1. strontium dihydroxide (Sr(OH)₂) (space group Pnma): DFT-r2SCAN bulk modulus 43 GPa
2. C16H12BrMnN2O3S (space group P-1): r²SCAN+rVV10 electron effective mass 16.00 electron masses